First-principles data

compound  space group  system  theory  remark  isotropic ¹H hyperfine coupling a [MHz]  axial ¹H hyperfine coupling b (A∥ = a + 2b) [MHz]  net spin on the atom (in its Voronoi cell) [electrons]
alpha-quartz SiO2  P3221  B on Si's site next to interstitial H, charge +1, spin 1/2, about C1 symmetry, nucleus: H with 1 O at 0.98 Å, part of the defect, 2.92 Å from the atom with the most spin  PBEsol on HSE06 geometries  HSE06, which gave the structure, may spread the hole too far  0.12  1.94  -0.001